compound, space group, system, functional, remark, result
"Ru(0001), with a quarter layer of O in hcp hollows (2×2)", -, "recoil ejection of Ru from the surface, kick along the outward normal to the Ru atom, which has 9 Ru-Ru bonds to the surface and lies 1.23 Å below the highest atom, 1.01 nm² cell at 0 K", r2SCAN molecular dynamics, "this method missed its lab check on differences between elements' cohesive energies; from the kinematics of one elastic head-on hit from behind, so not a sputtering threshold", minimum incident He ion energy to reach the recoil threshold 52.5 eV; minimum incident Ne ion energy to reach the recoil threshold 13.9 eV; minimum incident Ar ion energy to reach the recoil threshold 9.48 eV; minimum incident Kr ion energy to reach the recoil threshold 7.77 eV; minimum incident Xe ion energy to reach the recoil threshold 7.83 eV; critical electron-beam energy for recoil ejection 279 keV
aqueous [Ni(HO2)(H2O)5]²⁺, -, "octahedral, quartet, ligand bound by 1 O, protonated at O; ligand, in any protonation state: peroxide", ωB97M-V/SMD//B3LYP-D4 with 12 explicit outer waters, "a ligand is largely a radical, so the oxidation state is only formal", intrinsic atomic orbital charge summed over the explicit outer waters 0.58 e
clean (001) surface of monoclinic ZrO₂, -, "ordered monolayer of the alcohol C18H38O (R-OH → RO* + H*, R = octadecyl, H* on a surface anion), 1-molecule cell, 3.73 molecules/nm²", rev-vdW-DF2, this kind of calculation missed its lab check, "z_max(molecules) − z_max(uncoated surface), excluding H atoms 15.4 Å"
reaction 13 Al(CH3CH(CH2)CH3)3(g) + 2 IrF6(g) → Ir2Al9(s) + 4 AlF3(g) + 39 CH3C(CH2)CH3(g) + 39/2 H2(g), -, -, r2SCAN+rVV10//rev-vdW-DF2, "this method missed its lab check, putting depositions too far uphill", ZPE-uncorrected reaction energy (electronic energies only) -2.45 eV; reaction free energy at 200 °C with each gas at 1 bar -41.57 eV; reaction free energy at 300 °C with each gas at 1 bar -48.53 eV; reaction free energy at 400 °C with each gas at 1 bar -55.51 eV
0.5 ML O(3-fold hollow)/Mo(110)-(2×1), -, "C atom (bonded to H and 2 C; one of 3 alike) of intact adsorbed pyridine, 0.89 nm⁻² coverage", RPBE ΔSCF on r2SCAN+rVV10 geometries, not checked against measurements, "core-level C 1s binding-energy shift (relative to C bonded to H and 2 C in gaseous pyridine, a mean over 3 such atoms, after adding the adsorbate-free surface's work function) -1.22 eV"
GaP, "F-43m, no. 216", "Li interstitial at the P-core Lomer dislocation, Burgers vector 1/2⟨110⟩, line along ⟨110⟩, glide plane (001), core structure: 5/7 ring, one defect per 15.4 Å of line", DFT (r2SCAN), the crystal between the cell's cores is strongly sheared, "distance between lithium and its closest atom in the bulk, charge +1 2.39 Å; q_Löwdin(Li), bulk, defect charge +1 0.77 e"
ferroelectric SrBi₂Ta₂O₉, -, interstitial Pd (Pdᵢ), DFT (r2SCAN), -, "net atomic charge of Pd from Bader analysis, defect charge state +4 0.93 e; net atomic charge of Pd from Bader analysis, defect charge state +3 0.89 e; net atomic charge of Pd from Bader analysis, defect charge state +2 0.78 e; net atomic charge of Pd from Bader analysis, defect charge state +1 0.47 e; net atomic charge of Pd from Bader analysis, defect charge state 0 0.07 e"
O vacancy near the interface of SiO₂ on both polar faces of 4H-SiC, -, "5.2 Å into the amorphous SiO2 from interface 1, the Si face, (0001), of 4H-SiC against SiO2, total charge 0, reaction: Si-Si + NH3 → Si-NH2 + H-Si", hybrid DFT (HSE06), one path at one site in one model; an end point may not be fully relaxed; the path dips below its start; the reactants have a lower arrangement; not checked against measurements, "activation barrier in the forward direction 0.73 eV; energy difference between final and initial states, E_f − E_i -1.57 eV"